Simulation summary

According to rev-vdW-DF2, the band of the antisymmetric Si-N stretch of NH bonded to two Si (one mode per cell) at the reacting site after the step N-H* + SiHCl3 → N-SiHCl2* + HCl on β-Si3N4(0001) with 6.0 NH2 and 6.0 NH per nm² (1.5 nm² cell) (remark: not checked against measurements; the product may have lower forms) has an infrared intensity (per cell, field normal to the surface) of 84 km/mol.
At the RPBE at r²SCAN's lattice level, N on O's site in Si2N2O (Cmc21) (charge +1, Cs symmetry) shows a mean distance from N to 2 Si neighbours (for the defect's N) of 1.712 Å.
According to r²SCAN on r²SCAN+rVV10 geometries, a C atom (bonded to H, N and C; one of 2 alike) of intact adsorbed pyridine on bare GaN(10-10) (coverage 1.01 per nm²) (remark: less sure, as electrons probably drifted into a level that the hole pulls down) has a Bader charge of C (with the core hole, counting its charge) of -0.70 e and an adsorbate's gain of Bader electrons with the core hole (which overstates the charge transfer) of 0.20.
At the HSE06 ΔSCF on r²SCAN+rVV10 geometries level, a C atom (in C9H21O3Ti; bonded to H, O and 2 C; one of 3 alike) of the adsorbed product of the step O-H* + Ti(OiPr)4 → O-Ti(OiPr)3* + iPrOH on (001)-oriented monoclinic ZrO₂ after surface hydroxylation (7.5 × 10¹⁴ OH/cm² in bridging sites) (adsorbate coverage of 0.93 per nm²) (remark: not checked against measurements; the product may have lower forms) shows a core-level C 1s binding-energy shift (relative to C bonded to H, O and 2 C in gaseous Ti(OiPr)4) of -0.41 eV.
At the r²SCAN+rVV10 level, the band of the symmetric B-O stretch of OH bonded to B (mixed with the Si-O stretch of O bonded to B and Si; motion of the slab's own bonds; one mode per cell) at the reacting site before the step B-O-H* + HfCl4 → B-O-HfCl3* + HCl (earlier: BCl3 binds at O-H and loses Cl as HCl, then H2O replaces the grafted group's Cl with OH, releasing HCl (twice)) on hydroxylated α-cristobalite SiO₂(101) (single silanols, 4.9 OH/nm²) (simulation cell of 1.6 nm²) (remark: not checked against measurements; less sure, as it couples to atoms that were held) shows an infrared intensity (per cell, field normal to the surface) of 1.5 km/mol.
At the HSE06 level, a Gd dopant on a Ce site (Gd_{Ce}) in fluorite ceria (remark: r2SCAN misplaces the host's 4f levels; the host's gap may be too narrow; not checked against measurements) shows a transition level above valence band (+3/+2) of 0.31 eV, a transition level below conduction band (+3/+2) of 3.31 eV, a transition level above valence band (+2/+1) of 1.01 eV, a transition level below conduction band (+2/+1) of 2.62 eV, a transition level above valence band (+1/-1) of 1.09 eV and a transition level below conduction band (+1/-1) of 2.54 eV.
According to r2SCAN, an O atom (bonded to 2 In and 1 Ga; 3.73 Å from the defect) at interstitial H (charge -1; as H on metal; nearest metals Zn at 1.7 Å, In at 1.9 Å, In at 2.7 Å, In at 3.3 Å and Ga at 3.3 Å) in a-In–Ga–Zn–O with cation ratio In:Ga:Zn = 5:1:3 (remark: such values missed their lab check; a learned potential made the glass; usually not the lowest form at this charge) has a quadrupole coupling C_Q of ¹⁷O of 5.36 MHz and a field-gradient asymmetry η of 0.54.
According to HSE06, substitutional Si on the C site near the interface of nitrided SiO₂ on 4H-SiC(11-20) (4-fold Si-coordinated site in 4H-SiC, 5.3 Å away from interface 2) (remark: one site in one model; one charge is only metastable; this method missed its lab check) has a vertical level above valence band of 4H-SiC (charge +2 to +1) of 0.15 eV, a relaxation energy after the vertical transition (charge +2 to +1) of 0.36 eV, a vertical level above valence band of 4H-SiC (charge +1 to +2) of -0.47 eV, a relaxation energy after the vertical transition (charge +1 to +2) of 0.26 eV and a mass-weighted displacement ΔQ between the charge states (+2/+1) of 0.9 amu^½ Å.
At the PBEsol ΔSCF on r²SCAN+rVV10 geometries level, an N atom (bonded to 2 C and Ta; one of 2 alike) of intact adsorbed Ta(NMe2)5 on clean Rh(111) surface (adsorbate coverage of 1.01 per nm²) (remark: not checked against measurements; at best metastable, as a reacted form is lower; the hole is probably overscreened in this small cell; a charge-transfer final state, so the main line may lie higher) shows a core-level N 1s binding-energy shift (relative to N bonded to 2 C and Ta in gaseous Ta(NMe2)5, a mean over 5 such atoms, after adding the adsorbate-free surface's work function) of 0.24 eV.
According to ωB97X-D3(BJ), the gas-phase reaction Al(CH3)3 + B(OH)(OSiH3)2 → Al(OB(OSiH3)2)(CH3)2 + CH4 (second reactant: a molecular model of boron's hydroxyl; surface modeled: silica) (remark: the new group bends back onto the metal, which a surface may not allow) has a zero-point contribution to the reaction enthalpy of 0.9 kJ/mol.
At the RPBE//r²SCAN+rVV10 level, the ligand transfer F* + Si(CH3)3(NMe2) → NMe2* + SiF(CH3)3, which hands NMe2 to a top Hf atom (originally bonded to 6 F) on amorphous HfF₄ model (cell area 1.39 nm²) (remark: not checked against measurements; one site of one small amorphous model) shows an adsorption energy before reaction (negative if bound) of -0.01 eV, a reaction energy (from the separated reactants to the separated products) of 0.04 eV, a reaction energy (from the separated reactants to the adsorbed products, before desorption) of 0.53 eV and a desorption energy of the gaseous product of -0.49 eV.
According to LAK on r²SCAN geometries, an In atom (bonded to 5 O; to 6 O without the defect; 2.49 Å from the defect) at an O vacancy with one H 3.3 Å away (charge -1; as H on metal; the missing O was bonded to 3 In and 1 Zn; the metals nearest to the vacant site are In at 1.8 Å, In at 1.9 Å, In at 2.0 Å, In at 3.4 Å and In at 3.5 Å) in amorphous ternary oxide containing indium and zinc in a mole ratio of 2 to 1 (remark: such values missed their lab check, which had only other elements; a learned potential made the glass; metals trap two of the electrons, and in HSE06 such forms are almost never as stable as charge +1) has a quadrupole coupling C_Q of ¹¹⁵In of 185 MHz.
At the r2SCAN level, an added Ir atom in a-ZrSiO₄ (midgap Fermi level) (remark: not checked against measurements; a learned potential made the glass) shows a most stable charge state of 1 e.
At the ωB97M-V//ωB97X-D3(BJ) level, the gas-phase reaction CoCp(CO)2 + Si(OCH3)(OSiH3)3 → Co(CH3O)(CO)2 + Si(OSiH3)3(cyclo[CHCHCHCHCH]) (second reactant: a molecular model of a methoxy group; surface modeled: silica) shows a Eckart tunneling factor at the highest transition state (100 °C, triplet path) of 1, a Eckart tunneling factor at the highest transition state (200 °C, triplet path) of 1, a Eckart tunneling factor at the highest transition state (300 °C, triplet path) of 1 and a Eckart tunneling factor at the highest transition state (400 °C, triplet path) of 1.
At the r²SCAN+rVV10 level, a Si atom (in SiH; bonded to H, and to 4 W of the surface) of the adsorbed product of the step SiH2* → SiH* + H* (earlier: SiH4 dissociates at its bond to H, then the fragment gives H to the face) on clean W(110) surface (adsorbate coverage of 0.88 per nm²) (remark: the product may have lower forms) shows a bond length Si-H of 1.49 Å, a shortest bond length Si-W (to the surface) of 2.45 Å, a longest bond length Si-W (to the surface) of 2.84 Å and a height above the adsorbate-free surface's top heavy atom of 1.8 Å.
At the RPBE on rescaled rev-vdW-DF2 geometries level, outward diffusion of F at the Si/Ti-terminated TiSi(210) surface (axes b < c < a, the most weakly bound atom of an adsorbed layer of 5.1 F atoms/nm² (5 per cell), with the others left on the surface, from its most stable site up to 2.15 Å deep to that on the surface) (remark: not checked against measurements) shows an overall barrier (without zero-point energy) of 0.34 eV.
At the optB88-vdW//rev-vdW-DF2 level, the AlH(CH₃) adsorbate on a NiAl(110) slab with Al/Ni termination and 3.7 preadsorbed C5H5 per nm² (A = 1.64 nm²) (remark: the same calculation in rev-vdW-DF2 missed its lab check on clean surfaces) shows a formation energy (against Al(s) and CH4(g)) of -0.09 eV.
According to rev-vdW-DF2//r²SCAN+rVV10, the reaction P2(g) → P2* (adsorption of a growth species) on clean AlAs(001)-c(4×4)β (1.28 nm² cell) (remark: not checked against measurements; a bond of the slab itself opens) has an adsorption energy (negative if bound) of -0.72 eV.
At the RPBE on r²SCAN geometries level, interstitial Ag (Agᵢ) in orthorhombic titanium disilicide (TiSi₂) (Cmcm) (remark: not checked against measurements) shows a solution energy (against bulk Ag) of 4.48 eV.
At the r2SCAN level, an O atom (bonded to 2 In and 1 Ga; 2.76 Å from the defect) at an O vacancy holding one H (charge +1; as H on metal; the missing O was bonded to 2 In and 2 Ga; nearest metals In at 2.1 Å, Ga at 2.2 Å, Ga at 2.4 Å, In at 2.5 Å and Zn at 2.9 Å) in a-In–Ga–Zn–O with cation ratio In:Ga:Zn = 2:3:1 (remark: not checked against measurements; a learned potential made the glass; without the cell's charged background, about 0.2 eV higher per unit of positive charge; with the core hole its sign may differ) shows an initial-state O 1s binding-energy shift (relative to its element's mean in the defect-free film) of -0.53 eV and an initial-state O 1s binding-energy shift (relative to the same atom without the defect) of 0.00 eV.
At the RPBE level, Ru at the Rh(111)/TiN(111) coincidence interface with N-terminated TiN (Γ = 1/1.00 atoms/nm², 16:13 interface supercell, twisted by 13.9°, TiN lattice strained -0.4% and -0.4%) (remark: not checked against measurements; an idealized interface, with no sites tried inside the TiN) shows a segregation energy from a substitutional site in bulk Rh (negative if bound) (most stable site) of -0.10 eV.
At the PBEsol level, the band of the bend of OH bonded to Ga (mixed with the bend of OH bonded to two Zn; one mode per cell) at the reacting site before the step O-H* + O-SiH2(NEt2)* → (O)2SiH2* + HNEt2 (earlier: SiH2(NEt2)2 binds at O-H and loses NEt2 as HNEt2) on amorphous InGaZnO₄ with 6.9 OH/nm² (simulation cell of 1.2 nm²) (remark: not checked against measurements; one small patch, and a learned potential made the glass) shows an infrared intensity (per cell, field normal to the surface) of 4.1 km/mol.
According to HSE06, Er on Ge's site in cristobalite-like GeSe2 (I-42d) (with the pure elements as reservoirs) (remark: the guest's 4f shell is frozen; not checked against measurements) has a formation energy with Fermi level in mid gap of -2.62 eV, a most stable charge with Fermi level in mid gap of -1 e, a formation energy with Fermi level at valence band top (charge +1) of -2.67 eV and a formation energy with Fermi level at valence band top (charge -1) of -1.40 eV.
According to DD-RSH-CAM, a Se dopant on a F site (Se_{F}) in rhombohedral yttrium oxyfluoride (R-3m) has a distance from the Se atom to its nearest neighbour, O (charge +5) of 1.69 Å, a displacement of the Se atom from the lattice site (charge +5) of 2.25 Å, a distance from the Se atom to its nearest neighbour, O (charge +1) of 1.83 Å, a displacement of the Se atom from the lattice site (charge +1) of 0.71 Å, a distance from the Se atom to its nearest neighbour, Y (charge -1) of 2.58 Å and a displacement of the Se atom from the lattice site (charge -1) of 0.16 Å.